{"compound": "a shorted capacitor of polar (Pca21) Hf0.5Zr0.5O2 (001) between RuAl(110) electrodes", "system": "8 cation planes thick, ordered alloy, CsCl-type RuAl strained to fit the film, abrupt single-domain model, polarization counted from cubic fluorite, with 1 O added for each outermost cation at its top interface, polarized toward the top interface, at the interface that the polarization points away from", "method": "r2SCAN+rVV10", "remark": "not checked against measurements", "distance between the film's outermost cation plane and the first electrode plane [angstrom]": 2.72, "buckling of the first electrode layer [angstrom]": 0.28, "total Bader charge in the interface-side half of the electrode slab [e/nm²]": 3.46, "mean Bader charge on the outermost oxygen atoms of the film [e]": -1.39, "maximum O–cation rumpling at the film's termination (positive for O outward) [angstrom]": 1.57}
{"compound": "w-Al₀.₆₇Sc₀.₃₃N(0001) capacitor (Mo(110) electrodes, shorted, V = 0)", "system": "8 cation planes thick, ordered alloy with zigzag chains of the rarer cation, bcc Mo strained to fit the film, single domain, with Ti in place of the metal of the electrode's first plane at its top interface, polarized toward the top interface, at the interface that the polarization points away from", "method": "r2SCAN+rVV10", "remark": "not checked against measurements; an interface reacted", "distance between the film's outermost cation plane and the first electrode plane [angstrom]": 2.54, "buckling of the first electrode layer [angstrom]": 0.29, "total Bader charge in the interface-side half of the electrode slab [e/nm²]": 3.23, "mean Bader charge on the outermost nitrogen atoms of the film [e]": -2.02, "maximum N–cation rumpling at the film's termination (positive for N outward) [angstrom]": 0.85}
{"compound": "MFM capacitor at V = 0 (film: Pca21 Hf₀.₅Zr₀.₅O₂ (001), both electrodes: W (110))", "system": "8 cation planes thick, ordered alloy, bcc W strained to fit the film, abrupt single-domain model, polarization counted from cubic fluorite, with Ru in place of the metal of the electrode's first plane at its top interface, polarized toward the top interface, at the interface that the polarization points away from", "method": "r2SCAN+rVV10", "remark": "not checked against measurements; an electrode reconstructed", "distance between the film's outermost cation plane and the first electrode plane [angstrom]": 2.82, "buckling of the first electrode layer [angstrom]": 0.25, "total Bader charge in the interface-side half of the electrode slab [e/nm²]": 3.42, "mean Bader charge on the outermost oxygen atoms of the film [e]": -1.25, "maximum O–cation rumpling at the film's termination (positive for O outward) [angstrom]": 1.49}